DFT results

compound  system  method  remark  result
isolated V⁰–Te⁰ atom pair  lowest electronic state found, head-on collision, by centre-of-mass energy  scalar-relativistic Hartree-Fock  not checked against measurements  minimum approach distance at an energy of 1 eV 2.086 Å; minimum approach distance at an energy of 3 eV 1.967 Å; minimum approach distance at an energy of 10 eV 1.730 Å; minimum approach distance at an energy of 30 eV 1.451 Å; minimum approach distance at an energy of 100 eV 1.144 Å; minimum approach distance at an energy of 300 eV 0.870 Å
isolated Rb⁰–Tc⁰ atom pair  lowest electronic state found, head-on collision, by centre-of-mass energy  scalar-relativistic MP2  not checked against measurements  minimum approach distance at an energy of 3000 eV 0.4646 Å
an isolated pair of neutral Ge and Ta atoms  lowest electronic state found, head-on collision, by centre-of-mass energy  scalar-relativistic LDA  not checked against measurements  minimum approach distance at an energy of 300 eV 0.885 Å; minimum approach distance at an energy of 1000 eV 0.662 Å; minimum approach distance at an energy of 3000 eV 0.487 Å
isolated Ar⁰–Hf⁰ atom pair  lowest electronic state found, head-on collision, by centre-of-mass energy  scalar-relativistic MP2  not checked against measurements; lacks spin-orbit coupling, which matters here  minimum approach distance at an energy of 1 eV 2.358 Å; minimum approach distance at an energy of 3 eV 2.020 Å; minimum approach distance at an energy of 10 eV 1.693 Å; minimum approach distance at an energy of 30 eV 1.391 Å; minimum approach distance at an energy of 100 eV 1.080 Å
isolated P⁰–Mn⁰ atom pair  lowest electronic state found, head-on collision, by centre-of-mass energy  scalar-relativistic LDA  not checked against measurements  minimum approach distance at an energy of 1 eV 1.539 Å; minimum approach distance at an energy of 3 eV 1.473 Å; minimum approach distance at an energy of 10 eV 1.331 Å; minimum approach distance at an energy of 30 eV 1.129 Å; minimum approach distance at an energy of 100 eV 0.888 Å; minimum approach distance at an energy of 300 eV 0.680 Å
isolated Ne⁰–Lu⁰ atom pair  lowest electronic state found, head-on collision, by centre-of-mass energy  scalar-relativistic ωB97M-V  not checked against measurements  minimum approach distance at an energy of 1000 eV 0.505 Å; minimum approach distance at an energy of 3000 eV 0.3464 Å
isolated Mn⁰–La⁰ atom pair  lowest electronic state found, head-on collision, by centre-of-mass energy  scalar-relativistic MP2  not checked against measurements; far from CCSD(T), as second order isn't enough  minimum approach distance at an energy of 1 eV 1.527 Å; minimum approach distance at an energy of 3 eV 1.504 Å; minimum approach distance at an energy of 10 eV 1.424 Å; minimum approach distance at an energy of 30 eV 1.279 Å
an isolated pair of neutral Ag and Lu atoms  lowest electronic state found, head-on collision, by centre-of-mass energy  scalar-relativistic Hartree-Fock  not checked against measurements  minimum approach distance at an energy of 1000 eV 0.719 Å; minimum approach distance at an energy of 3000 eV 0.530 Å
an isolated pair of neutral V and Tc atoms  lowest electronic state found, head-on collision, by centre-of-mass energy  scalar-relativistic Hartree-Fock  not checked against measurements  minimum approach distance at an energy of 10 eV 1.502 Å; minimum approach distance at an energy of 30 eV 1.243 Å; minimum approach distance at an energy of 100 eV 1.003 Å; minimum approach distance at an energy of 300 eV 0.798 Å; minimum approach distance at an energy of 1000 eV 0.589 Å; minimum approach distance at an energy of 3000 eV 0.4065 Å
an isolated pair of neutral Cr and Pt atoms  lowest electronic state found, head-on collision, by centre-of-mass energy  scalar-relativistic LDA  not checked against measurements; lacks spin-orbit coupling, which matters here  minimum approach distance at an energy of 1 eV 1.649 Å; minimum approach distance at an energy of 3 eV 1.593 Å; minimum approach distance at an energy of 10 eV 1.469 Å; minimum approach distance at an energy of 30 eV 1.293 Å; minimum approach distance at an energy of 100 eV 1.067 Å
an isolated pair of neutral Zn and La atoms  lowest electronic state found, head-on collision, by centre-of-mass energy  scalar-relativistic ωB97M-V  not checked against measurements  minimum approach distance at an energy of 1 eV 2.308 Å; minimum approach distance at an energy of 3 eV 2.063 Å; minimum approach distance at an energy of 10 eV 1.733 Å; minimum approach distance at an energy of 30 eV 1.433 Å; minimum approach distance at an energy of 100 eV 1.125 Å; minimum approach distance at an energy of 300 eV 0.883 Å
isolated Ga⁰–Hf⁰ atom pair  lowest electronic state found, head-on collision, by centre-of-mass energy  scalar-relativistic ωB97M-V  not checked against measurements; lacks spin-orbit coupling, which matters here  minimum approach distance at an energy of 1 eV 2.033 Å; minimum approach distance at an energy of 3 eV 1.894 Å; minimum approach distance at an energy of 10 eV 1.649 Å; minimum approach distance at an energy of 30 eV 1.392 Å; minimum approach distance at an energy of 100 eV 1.114 Å
isolated O⁰–F⁰ atom pair  lowest electronic state found, head-on collision, by centre-of-mass energy  scalar-relativistic ωB97M-V  not checked against measurements  minimum approach distance at an energy of 3000 eV 0.1465 Å
isolated Ir⁰–Bi⁰ atom pair  lowest electronic state found, head-on collision, by centre-of-mass energy  scalar-relativistic MP2  not checked against measurements  minimum approach distance at an energy of 300 eV 1.058 Å
isolated Ru⁰–Sb⁰ atom pair  lowest electronic state found, head-on collision, by centre-of-mass energy  scalar-relativistic PBE0  not checked against measurements  minimum approach distance at an energy of 1 eV 1.950 Å; minimum approach distance at an energy of 3 eV 1.866 Å; minimum approach distance at an energy of 10 eV 1.700 Å; minimum approach distance at an energy of 30 eV 1.488 Å; minimum approach distance at an energy of 100 eV 1.219 Å; minimum approach distance at an energy of 300 eV 0.960 Å
isolated Cl⁰–Ni⁰ atom pair  lowest electronic state found, head-on collision, by centre-of-mass energy  scalar-relativistic PBE0  not checked against measurements  minimum approach distance at an energy of 1 eV 1.530 Å; minimum approach distance at an energy of 3 eV 1.467 Å; minimum approach distance at an energy of 10 eV 1.328 Å; minimum approach distance at an energy of 30 eV 1.132 Å; minimum approach distance at an energy of 100 eV 0.884 Å; minimum approach distance at an energy of 300 eV 0.687 Å
isolated Be⁰–Ca⁰ atom pair  lowest electronic state found, head-on collision, by centre-of-mass energy  scalar-relativistic ωB97M-V  not checked against measurements  minimum approach distance at an energy of 1000 eV 0.2796 Å; minimum approach distance at an energy of 3000 eV 0.1559 Å
isolated C⁰–Ne⁰ atom pair  lowest electronic state found, head-on collision, by centre-of-mass energy  scalar-relativistic r2SCAN  not checked against measurements  minimum approach distance at an energy of 1000 eV 0.2438 Å; minimum approach distance at an energy of 3000 eV 0.1331 Å
isolated Mg⁰–K⁰ atom pair  lowest electronic state found, head-on collision, by centre-of-mass energy  scalar-relativistic r2SCAN  not checked against measurements  minimum approach distance at an energy of 1000 eV 0.4147 Å; minimum approach distance at an energy of 3000 eV 0.2513 Å
isolated C⁰–P⁰ atom pair  lowest electronic state found, head-on collision, by centre-of-mass energy  scalar-relativistic LDA  not checked against measurements  minimum approach distance at an energy of 1000 eV 0.2953 Å; minimum approach distance at an energy of 3000 eV 0.1665 Å
an isolated pair of neutral Br and Kr atoms  lowest electronic state found, head-on collision, by centre-of-mass energy  scalar-relativistic r2SCAN  not checked against measurements  minimum approach distance at an energy of 1 eV 2.372 Å; minimum approach distance at an energy of 3 eV 2.109 Å; minimum approach distance at an energy of 10 eV 1.781 Å; minimum approach distance at an energy of 30 eV 1.460 Å; minimum approach distance at an energy of 100 eV 1.137 Å; minimum approach distance at an energy of 300 eV 0.859 Å
isolated Cu⁰–Sb⁰ atom pair  lowest electronic state found, head-on collision, by centre-of-mass energy  scalar-relativistic CCSD(T)  not checked against measurements  minimum approach distance at an energy of 1 eV 1.862 Å; minimum approach distance at an energy of 3 eV 1.761 Å; minimum approach distance at an energy of 10 eV 1.576 Å; minimum approach distance at an energy of 30 eV 1.357 Å; minimum approach distance at an energy of 100 eV 1.101 Å; minimum approach distance at an energy of 300 eV 0.872 Å
isolated He⁰–S⁰ atom pair  lowest electronic state found, head-on collision, by centre-of-mass energy  scalar-relativistic ωB97M-V  not checked against measurements  minimum approach distance at an energy of 1 eV 1.834 Å; minimum approach distance at an energy of 3 eV 1.187 Å; minimum approach distance at an energy of 10 eV 0.926 Å; minimum approach distance at an energy of 30 eV 0.729 Å; minimum approach distance at an energy of 100 eV 0.523 Å; minimum approach distance at an energy of 300 eV 0.3394 Å
isolated S⁰–I⁰ atom pair  lowest electronic state found, head-on collision, by centre-of-mass energy  scalar-relativistic ωB97M-V  not checked against measurements  minimum approach distance at an energy of 1 eV 1.854 Å; minimum approach distance at an energy of 3 eV 1.775 Å; minimum approach distance at an energy of 10 eV 1.616 Å; minimum approach distance at an energy of 30 eV 1.404 Å; minimum approach distance at an energy of 100 eV 1.114 Å; minimum approach distance at an energy of 300 eV 0.833 Å
isolated Ar⁰–Rb⁰ atom pair  lowest electronic state found, head-on collision, by centre-of-mass energy  scalar-relativistic MP2  not checked against measurements  minimum approach distance at an energy of 1 eV 2.505 Å; minimum approach distance at an energy of 3 eV 2.187 Å; minimum approach distance at an energy of 10 eV 1.825 Å; minimum approach distance at an energy of 30 eV 1.473 Å; minimum approach distance at an energy of 100 eV 1.093 Å; minimum approach distance at an energy of 300 eV 0.805 Å
isolated Ni⁰–La⁰ atom pair  lowest electronic state found, head-on collision, by centre-of-mass energy  scalar-relativistic r2SCAN  not checked against measurements; r2SCAN's free La atom has a configuration that isn't the lowest in CCSD(T)  minimum approach distance at an energy of 1 eV 1.658 Å; minimum approach distance at an energy of 3 eV 1.596 Å; minimum approach distance at an energy of 10 eV 1.467 Å; minimum approach distance at an energy of 30 eV 1.291 Å; minimum approach distance at an energy of 100 eV 1.063 Å
an isolated pair of neutral Rb and Sn atoms  lowest electronic state found, head-on collision, by centre-of-mass energy  scalar-relativistic MP2  not checked against measurements  minimum approach distance at an energy of 1000 eV 0.688 Å; minimum approach distance at an energy of 3000 eV 0.4826 Å
an isolated pair of neutral Mn and Cd atoms  lowest electronic state found, head-on collision, by centre-of-mass energy  scalar-relativistic r2SCAN  not checked against measurements  minimum approach distance at an energy of 1 eV 2.256 Å; minimum approach distance at an energy of 3 eV 1.974 Å; minimum approach distance at an energy of 10 eV 1.671 Å; minimum approach distance at an energy of 30 eV 1.393 Å; minimum approach distance at an energy of 100 eV 1.086 Å; minimum approach distance at an energy of 300 eV 0.830 Å
isolated C⁰–Lu⁰ atom pair  lowest electronic state found, head-on collision, by centre-of-mass energy  scalar-relativistic PBE0  not checked against measurements  minimum approach distance at an energy of 1000 eV 0.4333 Å; minimum approach distance at an energy of 3000 eV 0.2875 Å
isolated Xe⁰–Cs⁰ atom pair  lowest electronic state found, head-on collision, by centre-of-mass energy  scalar-relativistic ωB97M-V  not checked against measurements  minimum approach distance at an energy of 1 eV 2.958 Å; minimum approach distance at an energy of 3 eV 2.601 Å; minimum approach distance at an energy of 10 eV 2.190 Å; minimum approach distance at an energy of 30 eV 1.808 Å; minimum approach distance at an energy of 100 eV 1.387 Å; minimum approach distance at an energy of 300 eV 1.050 Å
an isolated pair of neutral B and Nb atoms  lowest electronic state found, head-on collision, by centre-of-mass energy  scalar-relativistic ωB97M-V  not checked against measurements  minimum approach distance at an energy of 1 eV 1.404 Å; minimum approach distance at an energy of 3 eV 1.340 Å; minimum approach distance at an energy of 10 eV 1.207 Å; minimum approach distance at an energy of 30 eV 1.021 Å; minimum approach distance at an energy of 100 eV 0.792 Å; minimum approach distance at an energy of 300 eV 0.577 Å
isolated Ne⁰–Ca⁰ atom pair  lowest electronic state found, head-on collision, by centre-of-mass energy  scalar-relativistic ωB97M-V  not checked against measurements  minimum approach distance at an energy of 1 eV 1.996 Å; minimum approach distance at an energy of 3 eV 1.702 Å; minimum approach distance at an energy of 10 eV 1.413 Å; minimum approach distance at an energy of 30 eV 1.137 Å; minimum approach distance at an energy of 100 eV 0.816 Å; minimum approach distance at an energy of 300 eV 0.593 Å